formula & symmetry & case & theory & remark & result \\
\hline
CeBr$_{3}$ & Cmcm & - & rev-vdW-DF2 & - & net spin moment 0.25 μB per atom \\
Zr$_{2}$Hf$_{2}$PtSe$_{10}$ & P3m1 & +0.75% axial strain in the [11$\bar{2}$0] direction & BEEF-vdW & - & calculated minimum direct band gap 0.844 eV \\
La$_{2}$MnIr$_{2}$ & C2/m & - & PBEsol+DMFT & - & largest persistent d-electron local moment in the paramagnet 3.564 μB; instantaneous d-shell moment (maximum over sites) 3.725 μB \\
Sr$_{4}$AgCu$_{3}$ & Pmm2 & -0.5% axial strain in the [100] direction & DFT-r2SCAN & - & unit-cell edge length a 4.432 angstrom; cell parameter along the b axis 4.510 angstrom; unit-cell parameter c 11.65 angstrom; density 4.626 g/cm³; average nearest-neighbor distance 2.895 angstrom; shortest Cu–neighbor distance in the first coordination shell 2.537 angstrom \\
RuNiAl & P3m1 & - & DFT (LDA) & - & atomic volume 12.6 Å³ per atom \\
MnRuBr$_{6}$ & C2/m & - & r2SCAN+rVV10 & - & atomic volume 27.2 Å³ per atom \\
ZnLi$_{7}$ & Fm$\bar{3}$m & - & AM05 & - & formation enthalpy 0.00 eV per atom \\
K$_{2}$BrI & P4/mmm & - & DFT (LDA) & - & formation enthalpy -1.85 eV per atom \\
Ti6NbAl5 & Cmmm & +2.4% biaxial strain in the (010) plane & optB88-vdW & - & density of states within about 0.4 eV of the Fermi energy 0.924 states/eV per atom \\
TiCoNi2Al4 & P4/mmm & - & RPA@r2SCAN & - & formation enthalpy -0.46 eV per atom \\
Cd4Hf3SnO12 & P-1 & +3% uniaxial strain along [001], other dimensions held & DFT-HSE06 & - & calculated bandgap 3.55 eV \\
HfSiC$_{2}$ & R3m & - & DFT-PBEsol & - & atomic volume 12.9 Å³ per atom \\
HfCuIr$_{2}$Co$_{2}$Al$_{2}$ & P$\bar{4}$m2 & - & DFT-r2SCAN & - & unit-cell edge length a 4.219 angstrom; unit-cell parameter c 6.005 angstrom; density 12.40 g/cm³; average nearest-neighbor distance 2.567 angstrom; shortest Ir–neighbor distance in the first coordination shell 2.555 angstrom; d$_{max}$ from Ir to its first coordination shell 3.140 angstrom \\
Y$_{4}$Hf$_{2}$As$_{5}$P & Cm & +2.4% axial strain in the [010] direction & DFT-r2SCAN & - & calculated bandgap 0.00 eV \\
Pt$_{3}$Cu$_{4}$ & R3m & - & DFT-PBEsol & - & atomic volume 13.2 Å³ per atom \\
Sc2Sb2Se3Te3 & Imm2 & - & DFT-r2SCAN & - & density 5.588 g/cm³; average nearest-neighbor distance 2.803 angstrom; unit-cell edge length a 3.863 angstrom; cell parameter along the b axis 5.524 angstrom; unit-cell parameter c 26.55 angstrom; mean distance between the scandium site and the 6 closest atoms 2.810 angstrom \\
GeSn$_{3}$S$_{6}$Te$_{2}$ & P3m1 & - & r2SCAN+D3(BJ) & - & atomic volume 24.3 Å³ per atom \\
Cs$_{2}$AgBiBr$_{6}$ & Fm$\bar{3}$m & under 1.5 GPa pressure & PET-MAD-S 1.6 (machine-learned potential) & - & atomic volume 34.4 Å³ per atom \\
Cu3Ta13 & Amm2 & - & DFT-HSE06 & - & density of states within about 0.4 eV of the Fermi energy 0.705 states/eV per atom \\
SnGeSe2 & Imma & - & DFT-PBEsol & - & atomic volume 23.8 Å³ per atom \\
TaCu & Cmcm & - & MACE-MPA-0 (machine-learned potential) & doubtful: it relaxed to a cell whose proportions differ from the given one's by over 8% & shear modulus (VRH average) 46.60 GPa; Young's modulus (Voigt–Reuss–Hill average) 126.9 GPa; Poisson's ratio (Hill) 0.362; longitudinal sound velocity v$_{l}$ (polycrystalline) 4.004 km s⁻¹; v$_{t}$ (polycrystal) 1.863 km s⁻¹; θ$_{D}$ from the mean sound velocity 252.6 K \\
W2MoS4Te2 & P3m1 & - & rev-vdW-DF2 & - & unit-cell edge length a 3.277 angstrom; unit-cell parameter c 20.14 angstrom; density 7.509 g/cm³; average nearest-neighbor distance 2.525 angstrom \\
CrNi$_{3}$ & Pmmm & - & DFT-PBEsol & doubtful: the cells may be in different spin or electronic states, so their differences needn't come from the stated change & density of states within about 0.2 eV of the Fermi energy 1.315 states/eV per atom \\
Li$_{2}$TlICl$_{2}$ & I$\bar{4}$2m & - & DFT (LDA) & - & formation enthalpy -1.58 eV per atom \\
La$_{2}$TiZnAs$_{2}$O$_{2}$ & P$\bar{4}$m2 & -1.5% axial strain in the [100] direction & DFT-HSE06 & - & density of states within about 0.2 eV of the Fermi energy 0.348 states/eV per atom; energy difference ΔE with respect to the unstrained lattice 1.772 meV atom⁻¹; σ (uniaxial, tension positive) -1.985 GPa \\
Ga$_{3}$Al$_{2}$P$_{4}$Bi & R3m & - & rSCAN & - & density of states within about 0.2 eV of the Fermi energy 0.092 states/eV per atom \\
NiVGe & I4/mmm & - & SevenNet-l3i5 (machine-learned potential) & - & stiffness matrix element C11 168.1 GPa; stiffness matrix element C12 144.5 GPa; stiffness matrix element C13 125.9 GPa; stiffness matrix element C33 282.5 GPa; stiffness matrix element C44 -58.66 GPa \\
C$_{7}$H$_{7}$BrO$_{4}$ & P$\bar{1}$ & - & rVV10 & - & atomic volume 10.5 Å³ per atom \\
Sc$_{5}$HfCu$_{4}$ & P4/mmm & - & DFT-r2SCAN & - & atomic volume 18.2 Å³ per atom \\
BaEuAg2Cu2Ge4 & C222 & +2% uniaxial strain along [001], other dimensions held & HISS & doubtful & density of states within about 0.2 eV of the Fermi energy 0.297 states/eV per atom \\
BeCdGe2P4 & I-4 & - & TM & - & calculated minimum direct band gap 1.385 eV \\
Zr2NiAu & Pmc21 & - & DFT-HSE06 & - & calculated bandgap 0.00 eV \\